Computed values

Task: estimate the TASK result for an isolated sheet of rhombohedral Te2Se (R3m) (1 layer).
Answer: hole effective mass (harmonic mean over directions) 0.632 mₑ

Task: estimate the GGA-PBEsol result for the (100) surface of PrCrO4 (I41/amd) (7.2 Å film).
Answer: magnetic moment per atom 0.50 Bohr magnetons per atom

Task: estimate the GGA-PBEsol result for orthorhombic Gd2YZn6Al6 (Fmmm).
Answer: average nearest-neighbor distance around Gd (CN = 16) 3.252 Å

Task: estimate the r²SCAN result for the monoclinic BaAs2P (001) surface (C2/m) (9.0 Å film).
Answer: CBM depth below vacuum 2.19 eV

Task: estimate the GGA-PBEsol result for rhombohedral Mn2AuC (R-3m).
Answer: unit-cell edge length a 2.880 Å, unit-cell edge length c 19.38 Å, ρ 11.42 g/cm³, average nearest-neighbor distance 2.154 Å and minimum nearest-neighbour distance 1.951 Å

Task: estimate the HSE result for a neutral Ti vacancy in a sheet of ZrTi2SnSe8 (24-atom cell, from the pure elements) (remark: doubtful: it includes the strain energy of another functional's geometry).
Answer: defect formation energy 4.98 eV

Q: What does GGA-PBEsol give for a Si atom occupying a Li lattice site (Si_Li) in cation-ordered rock salt lithium orthoniobate (1 in 12)?
A: The total magnetic moment per cell is 0.969 μB and the maximum site-projected spin moment is 0.184 μB.

Q: What does HSE give for the (11-20) surface of Co2Ni2InSb (P-6m2) (6.4 Å film) (remark: not the ground state; doubtful: it includes the strain energy of another functional's geometry)?
A: The surface energy σ is 0.89 J/m².

Q: What does GGA-PBEsol give for the monoclinic Sc2Mn2Ga2C (010) surface (C2/m) (8.2 Å film)?
A: The density of states N(E) averaged over approximately E_F ± 0.2 eV is 0.735 states/eV per atom, the spin polarization ratio near the Fermi energy is -3.53 % and the maximum site-projected spin moment is 2.150 μB.

Q: What does PBEsol+DMFT give for trigonal Fe2Rh3Cu (P-3m1)?
A: The calculated band gap E_g is 0.00 eV.

Task: estimate the HSE result for a neutral Hf vacancy defect (Vac_Hf) in hexagonal HfIrIn (P-62m) (27-atom cell, from the pure elements) (remark: doubtful: it includes the strain energy of another functional's geometry).
Answer: defect formation energy 3.95 eV

Task: estimate the B3LYP result for monoclinic tungsten tetrachloride (C2/m).
Answer: calculated HOMO-LUMO gap 1.536 eV

Q: What does MACE-MPA-0+D3(BJ) (machine-learned potential) give for orthorhombic CsAu2As (Cmcm)?
A: The shear modulus (VRH average) is 5.96 GPa, the VRH-averaged elastic modulus E is 16.33 GPa, the highest Γ-point phonon frequency of the simulation cell is 265.4 cm⁻¹, the Poisson's ratio (Hill) is 0.369, the longitudinal sound speed in the polycrystalline material is 1.948 km/s and the shear sound speed (polycrystalline) is 0.889 km/s.

Q: What does GGA-PBEsol give for a Pd atom occupying an Al lattice site (Pd_Al) in rhombohedral perovskite BiAlO3 (1 in 8)?
A: The substitutional energy is 7.94 eV.

Task: estimate the HSE result for a Cd atom occupying an In lattice site (Cd_In) in orthorhombic InGa3P4 (Amm2) (1 in 4).
Answer: calculated widest DOS gap near the Fermi level E_F 1.657 eV and calculated HOMO-LUMO gap 0.000 eV

Task: estimate the r²SCANh result for W substituting for Ge (site 2 of 2) in GeS2 (Fdd2) (1 in 12).
Answer: calculated HOMO-LUMO gap 1.220 eV

Task: estimate the HSEsol result for the monoclinic Ca2MoO5 (100) surface (C2) (4.3 Å film).
Answer: calculated direct band gap 4.090 eV

Task: estimate the vdW-DF-C09 result for monoclinic Ti2ZrMoSe8 (C2/m).
Answer: magnetic moment per atom 0.10 Bohr magnetons per atom

Q: What does PET-MAD-S 1.6 (machine-learned potential) give for rhombohedral GaAlAsSb (R3m)?
A: The V/N is 26.0 Å3/atom.

Task: estimate the r²SCAN+rVV10 result for tetragonal Nb2MoNi (P4/mmm).
Answer: V/N 15.4 Å3/atom

Task: estimate the GGA-PBEsol result for CaInBr3 (Cmcm).
Answer: calculated band gap E_g 2.80 eV

Task: estimate the r²SCAN result for monoclinic CdHgZn2Te3Se (Pm).
Answer: V/N 30.2 Å3/atom

Q: What does HSE give for the (10-11) surface of Sc2C (R-3m) (14.1 Å film) (remark: doubtful: it includes the strain energy of another functional's geometry)?
A: The surface energy σ is 1.70 J/m².

Q: What does SCAN+rVV10 give for the monoclinic SnSi2Ge3 (110) surface (C2/m) (7.9 Å film, hydrogen-capped)?
A: The CBM depth below vacuum is 3.54 eV.